First-principles data

crystal; space group; case; method; result
Sr2Zn3In; Cm; -; DFT-r2SCAN; product of resistivity and electron mean free path along the least favourable axis 34.6 ×10⁻¹⁶ Ω m²
La3PdGa10; Pmmm; -; DFT-r2SCAN; avg. Im ε_inter for λ from 800 to 2500 nm 35
eta6-Cu5Sn4; C2; 119Sn Mössbauer spectrum; DFT-r2SCAN; mean isomer shift δ with respect to CaSnO3 or SnO2 2.08 mm/s
monoclinic Eu(CO3)F; C2, No. 5; -; r2SCAN shifted to the HSE06 gap; "real part of the refractive index at 589 nm with the electric field 26° off the a axis 2.05; refractive index along the b axis at 589 nm 2.15; n(589 nm) at 13° from c 3.05"
tetragonal V5Rh4Ir; P4/mmm, No. 123; -; DFT-r2SCAN; cell volume per atom 13.5 Å³/atom
hexagonal Ca2Mg3Cu; P63/mmc, No. 194; -; DFT-r2SCAN; "real dielectric function ε1(633 nm) -16; imaginary part of the dielectric function at 633 nm 7.7"
tetragonal Ca4AgAl; P4/mmm, No. 123; -; DFT-r2SCAN; cell volume per atom 31.1 Å³/atom
tetragonal TiGeO3; I4/m, No. 87; -; GW (G0W0@r2SCAN); "computed direct band gap 3.39 eV; Z_VBM 0.76; quasiparticle renormalization factor Z at the CBM 0.75; computed Eg (with SOC) 3.39 eV; computed min. direct gap (incl. SOC) 3.39 eV"